Simulation summary

Compound	Symmetry	System	Functional	Remark	Result
N1 Ta1	P-62m	Li interstitial migration	RPBE on r²SCAN geometries	not checked against measurements; may not be converged with the cell's size	highest saddle-point energy along the Li diffusion path relative to bulk Li 5.71 eV
B2 Zr1	P6/mmm	Sb interstitial migration	RPBE on r²SCAN geometries	not checked against measurements; may not be converged with the cell's size	highest saddle-point energy along the Sb diffusion path relative to bulk Sb 15.53 eV